Calculated properties

[r2SCAN meta-GGA] Mo1 Ta8(301) (I4/mmm): surface energy σ = 2.61 J/m2
[r2SCAN meta-GGA] beta-NaAlO2(110): surface energy σ = 1.38 J/m2